DFT results

| compound | space group | functional | volume [Å³/atom] |
|---|---|---|---|
| Cu2GeO3 | Ama2 | HSE | 20 |
| trigonal PdPt2Al6 | P-3m1, no. 164 | GGA-PBEsol | 17 |